Formula; Symmetry; System; Theory; Remark; Result
Na2LiRhH6(110); Fm-3m; 10.2 Å film; HSEsol; -; conduction band minimum below the vacuum level 2.27 eV
Hf5N4(100); I4/m; 3.5 Å film; HSE06; -; computed bandgap energy 0.00 eV
PdNiCuIn2; P3m1; -; PBEsol; without LO-TO splitting; highest Γ-point phonon frequency 246 cm-1
Ni2CuTe4S2; Cm; -; r2SCAN+rVV10; doubtful: it includes the strain energy of another functional's geometry; formation energy per atom -0.19 eV per atom
Mg2Sc2Ag3; R-3m; -; HSE06; -; computed bandgap energy 0.00 eV
TiTa2Se4; C2/m; -; HSE06; -; "density of states N(E) averaged over approximately EF ± 0.2 eV 0.125 states/eV per atom; spin polarization near EF -29.84 %; highest spin moment of any atom 1.267 Bohr magnetons"
YSc2Pd4Zn; R-3m; Ga_Zn, 1 in 4; HSE06; -; density of states N(E) averaged over approximately EF ± 0.4 eV 0.494 states/eV per atom
Mg2ZrTi(110); P4mm; 6.3 Å film; EAM (force field); -; E_surf 1.02 J m-2